Computed values

compound, space group, case, theory, result
rock-salt LiCl, Fm-3m, "+2% biaxial strain in the (001) plane, other dimensions held", DFT (LDA), electron effective mass 0.46 m0
NbMo3S8, Imm2, under biaxial strain of +0.8% in the (010) plane, DFT (LDA), calculated bandgap energy 0.00 eV
Ni15Cu4Ga, P4/mmm, -, DFT-PBE, ΔHf -0.02 eV/atom
LaLuAl2O6, Fm-3m, -, SevenNet-l3i5 (machine-learned potential), lowest optical phonon frequency at Γ (imaginary shown as negative) -264.8 1/cm